HISS run on monoclinic hafnia, Zr–H complex (Zr(Hf)–H(i)), spin magnetic moments of 0 and 1 μB in charge states +1 and 0, respectively (remark: one charge is never the lowest (negative U); the host also self-traps holes; such values missed their lab check) finished: vertical emission energy if radiative (hole capture at charge 0) = 4.78 eV